First-principles data

Q: What does DFT-PBEsol give for Al2 Cu1 Li1 S2 Se2 (P-4) (superlattice period 2 + 2)?
A: The formation energy per atom is -0.93 eV atom⁻¹.

Q: What does DFT-HSE06 give for ordered Zr0.5Ti0.5PtSi2 (Amm2) (superlattice period 1 + 1)?
A: The formation energy per atom is -0.83 eV atom⁻¹.

Q: What does SevenNet-l3i5 (machine-learned potential) give for ordered Ta2.5Nb2.5Mn (Pmma) (superlattice period 2 + 2)?
A: The formation energy per atom is 0.03 eV atom⁻¹.

Q: What does optPBE-vdW give for Co1 Nb2 (I4/mcm) (remark: doubtful: it includes the strain energy of another functional's geometry)?
A: The formation energy per atom is -0.18 eV atom⁻¹.